Task: estimate the HSE06 hybrid DFT result for Li2MgCdBiSb (space group Pmm2) (+5.4% shear strain between [001] and [100]) (remark: without LO-TO splitting).
Answer: highest zone-center phonon 313 cm-1